Simulation summary

When SrAg2S2 (space group I4_1/amd, #141) (under uniaxial strain of +1% in the [110] direction) is calculated with PBEsol, the calculated VBM–CBM gap is 1.85 eV.

When Mg6TaNbN6 (space group Amm2, #38) is calculated with Hartree-Fock+SOC, the calculated VBM–CBM gap is 0.83 eV.

We ran HSE06 on Al6N2P2SbAs (space group P1, #1) (remark: doubtful) and found that its calculated VBM–CBM gap is 0.20 eV.

We ran HSE06 on Li2CdI4 (space group P-42m) (+1.2% biaxial strain in the (001) plane) and found that its calculated VBM–CBM gap is 3.64 eV.